First-principles data

Crystal; Space group; Case; Theory; Result
Ga2ScInO6 (gallium scandium indium oxide); R3; neutral scandium-site vacancy, 40-atom cell; DFT (PBEsol); "mean outward shift of the defect site's first shell of neighbours 0.147 Å; largest shift of a host atom 0.209 Å"
Mo4Se7S; R3m; 2D form, 2 layers; r2SCAN+D3(BJ); "mean distance to the nearest neighbour 2.484 Å; height between the outermost atoms 9.849 Å; mean spacing of the layers 6.489 Å"
In2GaAlAs3P; Cm; -; PET-MAD-S 1.6 (machine-learned potential); volume 24.8 Å³/atom
MgCdSe2; I-42d; (110) surface, 4.2 Å film; MACE-MPA-0 (machine-learned potential); surface energy 0.30 J/m2
(11-20) Pb4SnSe4Te surface; R3m; 6.5 Å film; DFT (PBEsol); surface energy 0.49 J/m2
Co3Au; Pm-3m; -; DFT (PBEsol); volume 12.1 Å³/atom
VWN2 (vanadium tungsten nitride); Imm2; (100) facet, 4.2 Å film; DFT (PBEsol); density of states within about 0.2 eV of the Fermi level 0.895 states/eV per atom
In2SiGeO7; Imma; -; DFT (PBE); volume 10.4 Å³/atom
In3Al2As4P; Imm2; -; DFT (PBE); energy of formation -0.33 eV/atom
Ni-Ru compound NiRu; P4/mmm; (101) facet, 4.2 Å film; DFT (PBE); density of states within about 0.2 eV of the Fermi level 1.484 states/eV per atom
LiO4Cl; Cmcm; -; DFT (PBE); static permittivity 8.2
Au-Cu-Sn compound AuCuSn8; C222; -; DFT (PBE); lowest optical phonon at the zone centre (negative if imaginary) 29.62 cm⁻¹